Computed values

According to r2SCAN meta-GGA, an O atom (bonded to 2 In and 1 Zn; 3.96 Å from the defect) at interstitial H (charge +1; as a hydroxyl; nearest metals Zn at 2.4 Å, Zn at 2.4 Å, Zn at 2.7 Å, In at 2.8 Å and Ga at 2.9 Å) in InGaZnO4 (amorphous, low density, 5.24 g/cm³) (remark: such values missed their lab check; a learned potential made the glass; includes a lasting rearrangement of the glass) has a nuclear quadrupole coupling constant C_Q of ¹⁷O of 3.61 MHz and an EFG asymmetry parameter η of 0.52.
According to r2SCAN meta-GGA, CuInP2Se6 monolayer, CuInP2S6 structure type (+2% equibiaxial strain, geometry optimization from a polar initial guess, dipole moment upward) (remark: the same calculation in r2SCAN+rVV10 missed its lab check) has a mobile cation height relative to the layer center, up positive of 1.337 Å.
According to optB88-vdW on rev-vdW-DF2 geometries, an ordered monolayer of the thiol C12H10S (R-SH → RS* + H*, R = biphenyl-4-yl, H* on a surface anion) on bare rutile TiO2(110) (coverage 2.61 molecules nm⁻², 1 per surface cell) (remark: this kind of calculation missed its lab check; sensitive to the slab's thickness; such changes were mostly too negative) has a ΔWF upon coating (vacuum-level offset, band bending not included) of -0.58 eV.
At the r2SCAN meta-GGA level, the Al-Fe pair (Al_Si–Fe_i) in Si (silicon) (charge +1, Cs symmetry, atom: the defect's Al, with 4 Si and 1 Fe as neighbours) shows a largest wavenumber from the one-atom partial Hessian (rest of the lattice frozen) of 413 1/cm, a middle principal Einstein frequency of the atom with the rest of the lattice held fixed of 288 1/cm, an Einstein-oscillator wavenumber ν̃_E for one atom vibrating along its axis of smallest force constant in an otherwise rigid lattice of 266 1/cm and a highest local vibrational mode (LVM) frequency with only this atom allowed to move (64-site supercell, single-k-point sampling) of 416 1/cm.
According to LAK on r2SCAN geometries, AlN (P63mc) with Si on 6.25% of the Al sites (3.0×10²¹ cm⁻³) (periodic array of neutral dopants, at the undoped r2SCAN lattice, site symmetry 3m, no spin-orbit coupling) (remark: not checked against measurements; another form is close in energy, and other methods may prefer it; its carriers are neither clearly free nor bound) has a change in VBM energy due to doping, with the host atom cores as reference of -0.056 eV, a fraction of spectral weight preserved at the valence band edge of 95 % and a Si share of the VB edge of 0.8 %.
At the RPBE + harmonic transition-state theory on rescaled r2SCAN geometries and vibrations level, an extra F atom in amorphous Ir45Ta55 (mean over cells, no tunneling) (remark: not checked against measurements; a site's energy may be too low, if the glass itself settled; a most stable site has a host atom moved to another place, and a lower one may have been missed; the search's rougher settings may have chosen the wrong site or path; an unconverged hop may be higher; for H in metallic glasses such barriers are mostly above the measured ones; a learned potential made the glass; may be off by several orders of magnitude) shows a log10 of the diffusion coefficient in m²/s at 25 °C of -43.9, a log10 of the diffusion coefficient in m²/s at 100 °C of -36.5 and a log10 of the diffusion coefficient in m²/s at 400 °C of -23.2.
According to r2SCAN molecular dynamics, one impact of a neutral 25 eV H atom on a-Al2O3 with F (reconstructed) (0° off-normal, 0 K slab, initial line of flight 1.32 Å from F (0.7 Å above z = 0) and 1.45 Å from Al (0.5 Å below), depth z positive into the slab from the outermost host atom) (remark: one trajectory, not a mean; a learned potential made the glass) has a projectile depth after 0.1 fs of -3.23 Å, a projectile depth after 1 fs of -2.60 Å, a projectile depth after 2 fs of -1.97 Å, a projectile depth after 2.9 fs of -1.34 Å, a projectile depth after 3.8 fs of -0.72 Å and a projectile depth after 4.7 fs of -0.09 Å.
According to r2SCAN+rVV10, SiF4 adsorbed on bare TiN(111), ending in Ti (coverage 1.08 per nm², intact) (remark: this method missed its lab check; the slab's magnetism is unchecked; the slab's magnetism is probably much exaggerated; at best metastable, as a reacted form is lower in r2SCAN+rVV10) has an adsorption energy (negative if bound) of -1.49 eV.